Formula & Case & Method & Remark & Closest Ru-Ir approach [Å] & Bader charge on the ruthenium solute [e] & GB expansion along the plane normal, referenced to the clean GB [Å] \\
\hline
Ru at the Σ5 (210)[001] symmetric tilt grain boundary in fcc Ir & taking the place of iridium atoms, 6.05 solute atoms per square nanometre & DFT (r2SCAN) & the solute's site lies off the boundary plane & 2.59 & 0.38 & -0.03 \\